formula; symmetry; system; method; remark; result
4H-SiC; P63mc; Pd on Si's site, in its lowest form at each charge; r2SCAN; not checked against measurements; "minimum eigenvalue of the elastic dipole tensor P(q = -1), electron chemical potential at the VBM (positive for a defect that expands the host) 8.9 eV; intermediate principal value of the elastic dipole tensor (positive = expansive) for charge state -1, Fermi level at the VBM 8.9 eV; largest principal value of the elastic dipole tensor in charge state -1 with the Fermi level at the VBM (positive for lattice expansion) 13.8 eV"
monoclinic HfO2; No. 14; fluorine–silicon defect pair (FO–SiHf), lowest formation energy configuration for each q; HSE06; not checked against measurements; "minimum eigenvalue of the elastic dipole tensor P(q = +1), electron chemical potential at the VBM (positive for a defect that expands the host) -10.7 eV; intermediate principal value of the elastic dipole tensor (positive = expansive) for charge state +1, Fermi level at the VBM -9.6 eV; largest principal value of the elastic dipole tensor in charge state +1 with the Fermi level at the VBM (positive for lattice expansion) 5.8 eV"